(021) Ag2Ba6Zn surface in Fmmm
functional: r²SCAN+rVV10
work function: 2.60 eV

calcite-type BO3Sc
functional: DD-RSH-CAM
calculated DD-RSH-CAM direct–fundamental gap difference E_g,dir − E_g: 0.04 eV

Be3Nb2N4 in P-3m1
functional: r2SCAN meta-GGA
total magnetic moment per atom: 0.00 Bohr magnetons per atom

CaH2O2S2Sn in P-3m1
functional: TASK
calculated E_g: 0.72 eV

Ca2LaTaO6 in P21, (010) surface
functional: r2SCAN meta-GGA
γ_surf: 1.23 J/m²

(001) Be2CoSi3 surface in I4cm, non-spin-polarized
functional: r2SCAN meta-GGA
γ_surf: 0.77 J/m²

Li2Cd3GeTe3Se3 in P1
functional: r2SCAN meta-GGA
bulk elastic modulus: 31 GPa

(010) wurtzstannite Cu2S4SnZn surface
functional: r2SCAN meta-GGA
valence band maximum below the vacuum level: 5.09 eV
observed: Cu2S4SnZn (I-4): ionisation energy = 5.28 eV (single crystal, XPS)

Be5CoNi3 in Cmmm
functional: r2SCAN meta-GGA
V/N: 8.5 A^3/atom

(001) monoclinic OTi surface
functional: DFT (PBEsol)
work function: 3.39 eV
observed: OTi (phase not stated): work function = 4.7 eV (photoemission spectroscopy)

Ba3WN4 in I-43m
functional: derived from HSE06, and from the Bethe-Salpeter equation (on r²SCAN's bands, from G0W0's gap), with any spin-orbit correction
first bright exciton energy with spin-orbit correction: 2.80 eV

Nb2O6Pb in R3m, non-spin-polarized
functional: r²SCAN+rVV10
formation energy from the elements: -2.58 eV atom⁻¹